Simulation summary

orthorhombic Zr₂Co₂Al (space group Immm) / DFT-r2SCAN / shear modulus 50.2 GPa / Young's modulus 135 GPa / Poisson ratio 0.34 / density 6.84 g/cm³ / hydrostatic bulk modulus 140 GPa / universal anisotropy index 1.1
orthorhombic ZrRhPtCu (space group Pmmm) / DFT-r2SCAN / shear modulus 88.3 GPa / Young's modulus 231 GPa / Poisson ratio 0.31 / density 12.4 g/cm³ / hydrostatic bulk modulus 204 GPa / universal anisotropy index 0.30
cubic Ba₂YRuO₆ (space group Fm3̄m) / DFT-r2SCAN / shear modulus 83.4 GPa / Young's modulus 211 GPa / Poisson ratio 0.26 / density 6.39 g/cm³ / hydrostatic bulk modulus 149 GPa / universal anisotropy index 0.30
orthorhombic LiEuSb (space group Pnma) / r²SCAN+rVV10 / shear modulus 32.4 GPa / Young's modulus 76.0 GPa / Poisson ratio 0.17 / density 6.07 g/cm³ / hydrostatic bulk modulus 38.5 GPa / universal anisotropy index 0.24
monoclinic C₇H₁₁NO₃S (space group Cc) / r²SCAN+rVV10 / shear modulus 7.1 GPa / Young's modulus 18.6 GPa / Poisson ratio 0.30 / density 1.67 g/cm³ / hydrostatic bulk modulus 15.3 GPa / universal anisotropy index 1.6
tetragonal Nb₃Si / DFT-r2SCAN / shear modulus 77.3 GPa / Young's modulus 204 GPa / Poisson ratio 0.32 / density 7.49 g/cm³ / hydrostatic bulk modulus 190 GPa / universal anisotropy index 0.36; vs experiment: density 7.52 g/cm³ (Ti3P type, from lattice parameters)
tetragonal LaMn₂C₂ (space group I4/mmm) / DFT-r2SCAN / shear modulus 75.1 GPa / Young's modulus 192 GPa / Poisson ratio 0.28 / density 6.99 g/cm³ / hydrostatic bulk modulus 143 GPa / universal anisotropy index 1.0
hexagonal Mg₂Tl (space group P6̄2m) / DFT-r2SCAN / shear modulus 15.0 GPa / Young's modulus 40.5 GPa / Poisson ratio 0.35 / density 6.08 g/cm³ / hydrostatic bulk modulus 43.3 GPa / universal anisotropy index 0.39; vs experiment: Mg2Tl (Fe2P type, P-62m): density 6.05 g/cm³ (powder, X-ray density)
monoclinic Sr₃Mg₂Ag₄ (space group C2/m) / DFT-r2SCAN / shear modulus 14.7 GPa / Young's modulus 38.7 GPa / Poisson ratio 0.32 / density 4.93 g/cm³ / hydrostatic bulk modulus 35.4 GPa / universal anisotropy index 0.75
cubic CeOs₄P₁₂ (space group Im3̄) / DFT-r2SCAN / shear modulus 131 GPa / Young's modulus 319 GPa / Poisson ratio 0.22 / density 7.98 g/cm³ / hydrostatic bulk modulus 188 GPa / universal anisotropy index 0.00; vs experiment: bulk modulus 150 GPa (filled skutterudite, LaFe4P12 type, x-ray diffraction)
tetragonal Sc₄In₃Ga (space group P4/mmm) / DFT-r2SCAN / shear modulus 40.9 GPa / Young's modulus 104 GPa / Poisson ratio 0.27 / density 5.77 g/cm³ / hydrostatic bulk modulus 74.1 GPa / universal anisotropy index 1.1
tetragonal MgCu₄Zn₂ (space group I4/mmm) / DFT-r2SCAN / shear modulus 34.1 GPa / Young's modulus 93.0 GPa / Poisson ratio 0.36 / density 7.19 g/cm³ / hydrostatic bulk modulus 113 GPa / universal anisotropy index 1.6